The reaction O-H* + Ta(NMe2)5 → O-Ta(NMe2)4* + HNMe2 (Ta(NMe2)5 = pentakis(dimethylamido)tantalum) at a full inhibitor layer of bis(dimethylamino)dimethylsilane (bound by SiMe2(NMe2)2 + H* → SiC4H12N* + C2H7N; 0.7 per nm²) on methyl-terminated amorphous SiO2 with residual OH (2.8 Si-CH3 and 1.4 OH per nm²), a model of SiOCH (supercell area of 1.45 nm²) was studied in rev-vdW-DF2//r²SCAN+rVV10 (remark: not checked against measurements; from a constrained structure, not a true saddle; one patch of a glass that a learned potential made; the slab may have a lower form), where its transition-state energy relative to the separated reactants equals 0.48 eV, its ETS − EIS, with the adsorbed state as initial state (IS) equals 1.15 eV and its ETS(inhibited) − ETS(uninhibited), each at its best site equals 1.29 eV.